formula, space group, case, theory, result
BeGaAsTe, Pmn2_1, -, HSE06, "least vertical distance from the electrons' band to the next, near its edge, in HSE06, up to 5 eV 0.03 eV"
Y4C3, I-43d, -, HSE06, "least vertical distance from the electrons' band to the next, near its edge, in HSE06, up to 5 eV 0.00 eV; limited density-of-states mass of the electrons in HSE06 0.71 mₑ"
HgGaF5, C2/c, carriers: electrons, HSE06, "least vertical distance from the electrons' band to the next, near its edge, in HSE06, up to 5 eV 2.45 eV"
BeGaNS, Pca2_1, -, HSE06, "least vertical distance from the electrons' band to the next, near its edge, in HSE06, up to 5 eV 0.91 eV"